Simulation summary

crystal  symmetry  system  theory  remark  relaxation volume of the defect with charge -2, electron chemical potential at the VBM [Å³]  relaxation volume ΔV_rel of the -2 charge state, Fermi energy at the conduction band edge [Å³]  biaxial strain coefficient of the formation energy ((001) plane, tensile strain positive) in charge state -2, Fermi energy at the valence-band maximum [meV/%]  strain derivative of the defect formation energy under uniaxial tension along [100], charge state -2, Fermi level at the VBM [meV/%]
theta-alumina  C2/m, monoclinic  complex of substitutional Si on the Al site and substitutional Si on the Al site, in its lowest form at each charge  HSE06  not checked against measurements  15.6  1.1  -175  -67